According to vdW-DF-C09, ordered Sn0.3125Ge0.625Si0.0625 (P3m1) (remark: doubtful: it includes the strain energy of another functional's geometry) has a formation energy per atom of 0.08 eV atom⁻¹.